DFT results

Within LAK on r2SCAN geometries, an O atom (bonded to 3 In and 1 Zn; 3.09 Å from the defect) at interstitial H (charge -1; as a hydroxyl; nearest metals Zn at 2.5 Å, In at 2.7 Å, In at 2.9 Å, In at 2.9 Å and In at 3.1 Å) in amorphous In-Zn oxide (In:Zn = 5:1) (remark: such values missed their lab check; a learned potential made the glass; it may ionize in a larger cell; metals trap two of the electrons, and in HSE06 such forms are almost never as stable as charge +1; includes a lasting rearrangement of the glass) is found to have a C_Q(¹⁷O) of -1.60 MHz.

Within optB88-vdW//rev-vdW-DF2, the bond-breaking step that turns adsorbed SiH₂Cl₂ into adsorbed SiH₂Cl plus chlorine adatom on Co/Si-terminated CoSi₂(110) (remark: not checked against measurements) is found to have a reaction energy with each species adsorbed separately of -0.80 eV.

the oxidation of the Ge–Si bond in the SiGe cluster model Ge(OH)F₂-SiH₃ by HO₂⁻ in water (multistep oxidation in 1 M etchant with 3 extra explicit solvent waters) was studied in ωB97M-V/SMD//B3LYP-D4 (remark: this method missed its lab check), where its Gibbs free energy of the reactant complex relative to the separated reactants at 25 °C equals -12.5 kJ mol⁻¹, its ΔG_TS1 vs. isolated reactants (Ge–O bond making plus 2 H transfers, T = 25 °C) equals 15.4 kJ mol⁻¹, its Gibbs energy change from the separated reactants to the first intermediate (adduct) at 25 °C equals 6.9 kJ mol⁻¹, its free-energy change at 25 °C from the separated reactants to the second intermediate (in which the bond is broken and the site left vacant) equals -110.4 kJ mol⁻¹, its Gibbs energy of the third transition state relative to the separated reactants (2 Ge-O bonds form and O-O breaks, 25 °C) equals -41.3 kJ/mol and its relative Gibbs energy of the post-reaction complex (25 °C, separated reactants as zero) equals -511.9 kJ mol⁻¹.

An In atom (neighbours O at 2.12, 2.17, 2.20, 2.21 and 2.27 Å; H at 1.87 Å; nearest metal Zn at 2.92 Å; 1.87 Å from the defect) at interstitial H (charge -1; as H on metal; nearest metals In at 1.9 Å, In at 2.1 Å, Zn at 2.7 Å, Zn at 2.9 Å and In at 3.1 Å) in In-Ga-Zn oxide (amorphous, 5:1:6 metal atomic ratio) was studied in HSE06 on r2SCAN geometries (remark: such values missed their lab check, which had only other elements; a learned potential made the glass; usually not the lowest form at this charge), where its ¹¹⁵In quadrupole coupling C_Q (eQV_zz/h) equals -214 MHz and its electric field gradient asymmetry parameter equals 0.58.